First-principles data

We ran r²SCAN on Cu6CaGe2 [P4/mmm] and found that its calculated density is 7.101 g/cc, its mean NN distance is 2.515 Å, its a is 4.091 Å, its cell parameter along the c axis is 7.916 Å and its average nearest-neighbor distance at the 6-coordinate Ge site is 2.482 Å.